- V2AlC in #194, MAX-phase structure under uniaxial tensile stress along [0001], lateral and shear stresses relaxed to zero: r²SCAN true stress σ at a tensile strain of 15% 32.3 GPa, true stress σ at a tensile strain of 17.5% 34.1 GPa, true stress σ at a tensile strain of 20% 34.6 GPa, true stress σ at a tensile strain of 22.5% 34.0 GPa, true stress σ at a tensile strain of 25% 32.6 GPa